Computed values

PBEsol gives K4Se3S (space group P3m1) a m_h* (harmonic average over directions) of 0.835 mₑ, an isotropic shear modulus μ (Hill approximation) of 9.36 GPa, a VRH Young's modulus of 23.60 GPa, a C11 of 35.74 GPa and a C12 of 17.94 GPa.
PBEsol predicts that ZnSc2SSe3 (space group P1) (remark: doubtful) has a m_h* (harmonic average over directions) of 2.446 mₑ.
PBEsol predicts that Sn2TaNbO7 (space group Cm) has a m_h* (harmonic average over directions) of 0.762 mₑ, an isotropic shear modulus μ (Hill approximation) of 38.41 GPa, a VRH Young's modulus of 99.58 GPa, an ω_max(Γ) of the simulation cell of 811.8 1/cm, a ΔH_mix relative to Sn2Nb2O7 (C2/m) and Sn2Ta2O7 (C2/m) of 0.788 meV per atom and a Poisson's ratio (Hill) of 0.296.
MGGAC gives Ba2MgS2Br2 (space group I4/mmm) a m_h* (harmonic average over directions) of 0.846 mₑ.
r2SCAN gives NaAgPtBr6 (space group P312) (remark: doubtful) a m_h* (harmonic average over directions) of 1.601 mₑ.
SCAN+rVV10 predicts that Te4As3PSe2 (space group Cm) has a m_h* (harmonic average over directions) of 0.266 mₑ.
EV93 predicts that YAgSe2 (space group C2) has a m_h* (harmonic average over directions) of 0.545 mₑ.
r2SCAN predicts that TiSn3C4 (space group P3m1) has a m_h* (harmonic average over directions) of 0.437 mₑ.